DFT results

TaN (space group #187), H at a vacancy trap on the Ta sublattice, H next to 2 Ta and 4 N | r2SCAN | d_min(H-Ta) 1.81 Å | d_min(H-N) 2.24 Å | d(H–V_Ta) with the vacancy at the nearest ideal Ta site 1.47 Å